Within r²SCAN with semicore states, a Zn atom (bonded to 4 O at 1.87 to 2.13 Å) in InGaZnO4 in a low-density amorphous state at 5.53 g/cm³ (melt-quench model no. 3, without defects) (remark: such values missed their lab check; a learned potential made the glass) is found to have a quadrupole coupling C_Q of ⁶⁷Zn of 24.4 MHz.
A P substitutional on O in α-Al2O3 (R-3c) (total spin moment of 0 μB in the +3 charge state and 1 μB in the +2 charge state, with a metastable structure in the +3 charge state) was studied in HSE06 (remark: it has rearranged away from the named sites; one charge is never the lowest (negative U); such values missed their lab check), where its relaxation energy (charge +3, from the geometry of charge +2) equals 2.45 eV, its Huang Rhys factor (charge +3, from the geometry of charge +2) equals 39, its effective phonon energy (charge +3, along the +3/+2 configuration coordinate) equals 59 meV, its relaxation energy (charge +2, from the geometry of charge +3) equals 2.60 eV, its Huang Rhys factor (charge +2, from the geometry of charge +3) equals 59 and its effective phonon energy (charge +2, along the +3/+2 configuration coordinate) equals 40 meV.
The reaction Si-O + H2O → Si-OH + H-O of one molecule with one Si-O bond in a-MgSiO3 (one site chosen for a low-lying TS, bond length 1.55 Å, attacked Si neighbors: 4 O, leaving O neighbors: 1 Si + 1 Mg, Si–O–Mg angle: 151°) was studied in r²SCAN+rVV10 (remark: barely checked against measurements; a learned potential made the glass; other bonds change too; probably about 0.2 eV too low, to judge by coupled cluster on molecules; the search is unsure in glasses with a metal; includes the molecule's move from another atom, where it may react more easily; the attacked bond doesn't fully break), where its activation barrier (from the molecule's lowest state beside the bond) equals 0.49 eV.
Within r²SCAN+rVV10, the reaction Sn-O + HF → Sn-F + H-O of one molecule with one Sn-O bond in a-SnO2 (attack on the Sn of an SnO5 unit at one 1.93 Å bond chosen for a low saddle point, leaving O shared by 2 Sn with a bridging angle of 141°) (remark: this method missed its lab check on reaction energies; a learned potential made the glass; other bonds change too; the search is unsure in glasses with a metal; the molecule falls apart with no barrier; the attacked bond doesn't fully break) is found to have a free energy of reaction (each gas at 1 bar, 25 °C) of -1.13 eV, a free energy of reaction (each gas at 1 bar, 400 °C) of -0.51 eV and a free energy of reaction (each gas at 1 bar, 900 °C) of 0.29 eV.
A K substitutional on Ti in rutile (TiO2) was studied in r2SCAN, where its Bader charge of the K atom (defect charge +1) equals 0.81 e, its Bader charge of the K atom (defect charge -1) equals 0.81 e and its Bader charge of the K atom (defect charge -3) equals 0.80 e.
Within LAK on r²SCAN geometries, an O atom (bonded to 2 In and 1 Ga; 3.87 Å from the defect) at interstitial H (charge +1; as a hydroxyl; nearest metals Zn at 2.4 Å, Zn at 2.5 Å, In at 2.5 Å, Zn at 2.5 Å and Ga at 2.6 Å) in amorphous In-Ga-Zn-O (In:Ga:Zn = 5:1:6) (remark: such values missed their lab check; a learned potential made the glass) is found to have a quadrupole coupling C_Q of ¹⁷O of 4.34 MHz.
HCOOH* → COOH* + H* on Mo(110) precovered with 6.2 O/nm² (lateral cell area: 1.12 nm²) was studied in harmonic transition-state theory on RPBE//rev-vdW-DF2 (remark: the barrier may be too high, as the path starts above the reactants' lowest state; the layer rearranges into a higher form than its reference, and a lower one may exist), where its log10 of the backward rate constant in s⁻¹ (300 °C, per site at unit coverages) equals 5.6.
Within r²SCAN ΔSCF, an In atom (with a share of the trapped electrons; neighbours O at 2.08, 2.12, 2.19, 2.20 and 2.34 Å; nearest metal Ga at 3.07 Å; 2.19 Å from the defect) at an O vacancy holding one H (charge -1; as H on metal; the missing O was bonded to 3 In; nearest metals In at 1.5 Å, In at 2.2 Å, Ga at 2.5 Å, In at 2.7 Å and In at 3.5 Å) in amorphous In-Ga-Zn-O (In:Ga:Zn = 3:1:2) (remark: not checked against measurements; a learned potential made the glass; it may ionize in a larger cell; metals trap two of the electrons, and in HSE06 such forms are almost never as stable as charge +1; includes a lasting rearrangement of the glass; without the cell's charged background, about 0.2 eV higher per unit of positive charge) is found to have a core-level In 3d binding-energy shift (relative to its element's mean in the defect-free film) of -0.17 eV.